Computed values

| crystal | symmetry | case | theory | remark | result |
|---|---|---|---|---|---|
| MgZrB2O6 | R-3, #148 | - | HSE06 | - | computed direct band gap 6.22 eV; crystallographic density D_x 3.91 g/cm3; energy relative to competing phases 28 meV per atom |
| In3AlAs4 | P-43m | - | DD-r2SCANH with spin-orbit coupling | - | computed E_gap 1.03 eV |
| CeZnGe | P63/mmc | - | r2SCAN | - | crystallographic density D_x 6.91 g/cm3; energy relative to competing phases -79 meV per atom; cohesive energy E_c 3.85 eV/atom; DOS at the Fermi level 0.28 per eV per atom |
| AlMgCa | Imma, #74 | (101) surface | r2SCAN | - | E_vac − E_F 3.04 eV |
| TlSbO3 | R-3, #148 | - | r2SCAN | - | modulus of rigidity (G) 20 GPa; modulus of elasticity in tension 50 GPa |
| AlReSc | Cmcm, #63 | (010) surface | r2SCAN | - | E_vac − E_F 4.09 eV |
| In7Ag5Sr | Imm2, #44 | - | r2SCAN+rVV10 | - | crystallographic density D_x 8.39 g/cm3; energy relative to competing phases 7 meV per atom; cohesive energy E_c 2.99 eV/atom; DOS at the Fermi level 0.29 per eV per atom |
| orthorhombic perovskite lanthanum yttriate | - | - | HSE06 | without LO-TO splitting | highest Γ-point phonon frequency 615 1/cm |